Simulation summary

crystal, space group, system, method, result, expt.
Sc4Ni2C5, Pmm2, -, r2SCAN meta-GGA, electric field gradient Vzz at Ni 4.71 ×10²¹ V/m²; ηQ(Ni) 0.63; Ni quadrupolar coupling constant CQ (absolute value) 18.5 MHz; frequency of the uppermost Ni NQR line 9.81 MHz, -
La5SbTe5, C2/m, -, HSE06 hybrid DFT, computed band-gap energy 0.00 eV, -
Ag2In2SnS6, C2/m, Sn-119 Mossbauer data, r2SCAN meta-GGA, Sn Mössbauer isomer shift with respect to CaSnO3 or SnO2 1.22 mm/s; electric quadrupole splitting at the tin nucleus -0.16 mm/s; electric field gradient Vzz at Sn 1.72 ×10²¹ V/m²; ηQ(Sn) 0.83, -
Na3AsS3 (sodium thioarsenite), P213, -, r2SCAN meta-GGA, elastic shear modulus 14.0 GPa; Young's modulus 35.5 GPa; Poisson ratio 0.27; D_calc 2.57 g/cm3; hydrostatic bulk modulus 25.2 GPa; elastic anisotropy index Aᵁ 0.05, density 2.47 g/cm³
SrRh4Si3, P4/mmm, -, r2SCAN meta-GGA, "mean ε2 over 800–2500 nm (interband only, no Drude term) 28", -
K6O2S, C2/m, -, r2SCAN meta-GGA, r2SCAN-calculated gap in the absence of spin-orbit effects 1.01 eV, -
TiTaInC, P-3m1, -, r2SCAN meta-GGA, electric field gradient Vzz at Ti 3.12 ×10²¹ V/m²; ηQ(Ti) 0.00; Ti quadrupolar coupling constant CQ (absolute value) 18.6 MHz; frequency of the uppermost Ti NQR line 3.99 MHz; electric field gradient Vzz at Ta 9.39 ×10²¹ V/m²; ηQ(Ta) 0.00, -
YbGaAl, P63/mmc, -, r2SCAN meta-GGA, plasma frequency 3.83 eV; rms Fermi velocity ⟨v_F²⟩^(1/2) 4.38 ×10⁵ m/s; ρλ 15.6 ×10⁻¹⁶ Ω m²; minimum plasma frequency 3.45 eV; max. plasma freq. 4.00 eV; resistivity scaling figure of merit ρλ for the best axis 14.6 ×10⁻¹⁶ Ω m², -
Sr8P5Te, I-4, -, r²SCAN+rVV10, Sr 4d contribution to N(EF) in states per eV per Sr atom 0.20; P 3p contribution to N(EF) in states per eV per P atom 1.23; Te 5s contribution to N(EF) in states per eV per Te atom 0.005; Te 5p contribution to N(EF) in states per eV per Te atom 0.20, -
VCu5Au6, Immm, -, r2SCAN meta-GGA, density of states at the Fermi level with spin-orbit coupling 0.36 per eV per atom, -
Gd(SH)2Br, P21/m, -, r²SCAN+rVV10, Curie temperature TC 1.8 K; MFA critical temperature Tc 4.8 K; paramagnetic Curie temperature θp 4.8 K; spin-wave bandwidth 0.81 meV, -
SrPd3Sb2, C2/m, -, r2SCAN meta-GGA, bulk resistivity times mean free path along the axis where the product is largest 31.5 ×10⁻¹⁶ Ω m², -
C2H4N4O2S2, P21/c, -, r²SCAN+rVV10, electron effective mass for density of states calculations 7.2 m_0; effective density of states at the conduction band edge at 300 K 4.8e+20 per cm³; gap to the next-higher conduction band 0.00 eV; effective mass of holes 11 m_0; effective hole mass for density of states calculations 12 m_0; effective density of states in the valence band at 300 K 1.1e+21 per cm³, -
Y3FeSe, P21/m, -, r2SCAN meta-GGA, magnetization M 0.00 μB/atom, -
Ba3Pt2Sn7, Cmmm, -, r2SCAN meta-GGA, bulk resistivity times mean free path along the axis where the product is largest 37.1 ×10⁻¹⁶ Ω m², -
MnFeGe, Pnma, -, r2SCAN meta-GGA, density of states at the Fermi level 0.48 per eV per atom, -